First-principles data

Task: estimate the HSEsol result for cubic Rb<sub>4</sub>I<sub>3</sub>Br (space group Pm-3m) (remark: doubtful: it includes the strain energy of another functional's geometry).
Answer: energy of mixing ΔE<sub>mix</sub> (reference states: RbI and RbBr, both in space group Fm-3m) 11.80 meV atom⁻¹